Formula; System; Functional; Remark; Transition-state energy, ETS, with the bare neutral dangling bond and HF in the gas phase as the energy zero [eV]
a Ga dangling bond (backed by two As and one O) near the interface of Al2O3 on Ga-terminated GaAs(001); 0.8 Å into the GaAs from interface 1, the upper cation-terminated (001) face of GaAs against Al2O3, total charge 0, reaction: among the atoms of Ga• + HF, a step that breaks As-Ga, Al-O and F-H and forms Al-F; hybrid DFT (HSE06); "one path at one site in one model; a more direct path may be much lower; an end point may not be fully relaxed; not checked against measurements"; 0.20
Si dangling bond with two N and one O back bonds near the Si(001)/Si2N2O interface; 3.4 Å into the amorphous Si2N2O from interface 2, total charge 0, reaction: Si• + HF → Si-F + H; DFT (r2SCAN); "one path at one site in one model; the released atom ends up bonded, not free; an end point may not be fully relaxed; more than one step, with one saddle converged; not checked against measurements"; 1.06